Calculated properties

Within DD-PBE0 on r2SCAN geometries, one extra Rh atom in a BPSG network with three B and two P to every 14 Si (total cell charge 0, mean over cells of the lowest-energy site) (remark: not checked against measurements; the glass is a bond-switching model) is found to have a solution energy relative to a free Rh atom of -0.91 eV.